DFT results

PdPtSi₂ (space group P2₁/m, no. 11) was studied in r2SCAN meta-GGA, where its mass per unit volume equals 9.94 g cm⁻³, its formation energy with respect to competing phases equals -8 meV per atom, its energy of cohesion equals 5.39 eV atom⁻¹ and its density of states at the Fermi energy equals 0.24 per eV per atom.

Within DFT (PBEsol), ZrTiSi (space group I4/mmm) is found to have an atomic volume of 17.1 Å³/atom.

Sr₂Ga(PO₄)(OH)₄ (space group I4̄, no. 82) was studied in r2SCAN meta-GGA, where its mass per unit volume equals 3.74 g cm⁻³ and its energy of cohesion equals 4.83 eV atom⁻¹.

Within r2SCAN meta-GGA, a (0001) slab of ScCrV₃MoO₉ (space group P3̄, no. 147) (remark: on (0001), next to O and V) is found to have a dissociative adsorption barrier of gas-phase H₂ (r2SCAN) of 0.74 eV, a transition-state (TS) energy for H₂ splitting at the r2SCAN level of 0.74 eV and a r2SCAN dissociative adsorption energy of H₂ (adjacent fragments) of 0.19 eV.

A (130) slab of hollandite BaTi₆O₁₂ (space group I4/m, no. 87) was studied in r²SCAN+U, where its specific surface energy equals 0.89 J/m².

Within HSE06 hybrid DFT, Sc₂Hf₅O₁₃ (space group P1, no. 1) is found to have a total magnetic moment per atom of 0.00 μB per atom.

Mg₃W₂O₁₀ (space group P4₂/mnm, no. 136) was studied in r²SCAN+U, where its atomic volume equals 11.2 Å³/atom.

Within r2SCAN meta-GGA, Zr5Ge3O16 (space group I-4) is found to have a bulk modulus of 219 GPa.

Ca₅Zn₇Mo₆O₃₀ (space group P1, no. 1) was studied in HSE06 hybrid DFT, where its calculated direct gap Eg^dir equals 2.96 eV and its bandgap calculated with spin–orbit coupling (SOC) equals 2.96 eV.

FeGa3O6 (space group P21/m) was studied in r²SCAN+U, where its atomic volume equals 10.7 Å³/atom.

Within a learned potential (on structures that it relaxed and DFT didn't), lanthanum dititanate (space group P2₁, no. 4) (ion: Cu, by: interstitial, directions: 1) is found to have a copper interstitial migration energy along the most favorable pathway (machine-learning potential) of 0.39 eV.

Within r2SCAN meta-GGA, RuOsB₂ (space group P6̄m2, no. 187) is found to have a total magnetic moment per atom of 0.00 μB per atom.